* Sn replacing In near the interface of an amorphous HfO2 layer on amorphous In2O3, 3.0 Å into the amorphous In2O3 from interface 1: hybrid DFT (HSE06) (remark: one site in one model; a metastable level; the glass itself may hold the carrier; includes a wider rearrangement of the stack; this method missed its lab check) E(+3/+2) − EV, with EV of amorphous In2O3 2.01 eV, E(+2/+1) − EV, with EV of amorphous In2O3 0.37 eV